Calculations on Ti3Ga4 [P2/m] with r²SCAN yield a modulus of rigidity of 79 GPa and an elastic modulus (E) of 192 GPa.
With r²SCAN, we obtain for the (001) surface of tetragonal CaBi2Se2F4 [#139] a surface energy γ of 0.33 J/m^2.
With B3LYP, we obtain for triclinic Ba7VW8O32 [#1] (remark: the magnetic order is undecided) a maximum on-site magnetic moment of 2.27 Bohr magnetons and a saturation magnetic polarisation Js of 0.04 T.
With r2SCAN+rVV10, we obtain for orthorhombic Na2ZnS2 [#72] a formation energy from the elements of -1.17 eV atom⁻¹.
Calculations on hexagonal HfN (hafnium nitride) [#194] (no spin) with r²SCAN yield a density ρ of 13.77 g/cm^3, an atomization energy per atom of 7.56 eV atom⁻¹ and an electronic DOS g(EF) of 0.10 per eV per atom. Experimentally, HfN (Fm-3m) has a cohesive energy of 371 kcal/mol. Experimentally, HfN (NaCl type, Fm-3m) has a density of 13.8 g/cm³ (X-ray density).
Calculations on NaZr4Te8 [R-3m] with r²SCAN yield a formation energy from the elements of -1.09 eV atom⁻¹.
With r²SCAN, we obtain for a Vac_V× center in orthorhombic TaVB3 [#63] (V-rich) an energy of formation of 3.58 eV.
Calculations on the (111) surface of tetragonal ScPt5Si [#123] with r²SCAN yield an electron work function of 4.93 eV.